First-principles data

When Ru2C in Pnnm, orthorhombic is calculated with PBEsol, the density of electronic states g(E) within roughly 0.4 eV on either side of the Fermi level is 0.938 states/eV per atom.
When Nb4TaZrN6 in P-6m2, hexagonal is calculated with GAM, the density of electronic states g(E) within roughly 0.4 eV on either side of the Fermi level is 0.270 states/eV per atom.
When CoMnB in Ima2, orthorhombic is calculated with LDA, the density of electronic states g(E) within roughly 0.4 eV on either side of the Fermi level is 0.927 states/eV per atom, the spin polarization near E_F is 21.94 % and the largest on-site spin moment is 1.749 μB.
When Cr2MnMo3V6 in Cmmm, orthorhombic (uniaxial strain ε = +2.4% along [010]) is calculated with r2SCAN, the density of electronic states g(E) within roughly 0.4 eV on either side of the Fermi level is 0.757 states/eV per atom, the strain energy is 2.907 meV atom⁻¹ and the uniaxial stress σ (positive in tension) is 3.304 GPa.